Simulation summary

| compound | symmetry | case | functional | remark | result |
|---|---|---|---|---|---|
| Ba4Zn3Bi3 | Cm | - | optB86b-vdW | doubtful: it includes the strain energy of another functional's geometry | energy of mixing from Ba2Zn3 and Ba2Bi3 in the Immm structure 5.294 meV/atom |
| cubic BaMoO3 | - | uniaxial [001] strain of +1%, laterally clamped | HSE06 hybrid DFT | without LO-TO splitting | highest zone-center phonon 535 cm⁻¹ |
| PrOF | P4/nmm | - | DFT (PBEsol) | - | volume 12.8 Å³ per atom |
| Ga2SiSe | I-42d, #122 | -1% isotropic strain within the (100) plane | r2SCAN+D3(BJ) | - | calculated band gap 1.37 eV |
| Cd2HgSTe2 | P3m1, #156 | - | PBEsol+D3(BJ) | - | calculated band gap 0.00 eV |
| Cs2PtCl2Br2 | Pmm2, #25 | - | HSE06 hybrid DFT | without LO-TO splitting | highest zone-center phonon 309 cm⁻¹ |
| Cs2CaI2Cl2 | I4/mmm, #139 | - | r2SCAN meta-GGA | - | formation energy -2.17 eV per atom |
| MgYAu2Zn2 | P-3m1 | - | revTPSS | - | formation energy -0.53 eV per atom |
| ordered SrZn0.5Cd0.5OS | Cm, #8 | - | r2SCAN meta-GGA | - | density 4.474 g/cm³; mean distance to the nearest neighbour 2.220 Å; lattice constant a 13.85 Å; lattice constant b 3.976 Å; lattice constant c 6.058 Å; β of the conventional cell 91.56 ° |
| Ir-Cu-In compound IrCuIn4 | P4/mmm, #123 | - | PET-OMAD-S (machine-learned potential) | - | formation energy -0.08 eV per atom |
| CuGeF6 | P-1, #2 | -1.5% isotropic strain within the (001) plane | r2SCAN+rVV10 | - | largest spin moment on one atom 0.822 μB |
| ordered Ba0.5Sr0.5PdZn | P-3m1, #164 | - | PET-OMAD-S (machine-learned potential) | - | bulk modulus 52 GPa |
| Bi4Se2S | R-3m, #166 | P = 3 GPa | rVV10 | - | volume 29.1 Å³ per atom |
| ZnCd3S2Se2 | Cm | - | r2SCAN meta-GGA | - | highest zone-centre vibration of the computed cell 282.1 cm⁻¹; energy of mixing from Cd2SSe and Zn2SSe in the Cm structure 15.88 meV/atom |
| Li5HF4 | R-3m | +2% biaxial strain in the (0001) plane | r2SCAN+rVV10 | - | volume 8.2 Å³ per atom |
| Mn-Fe-Ni compound Mn2Fe2Ni | I4mm, #107 | uniaxial [001] strain of -0.5% | DFT (PBEsol) | doubtful | magnetic moment 0.86 μB per atom |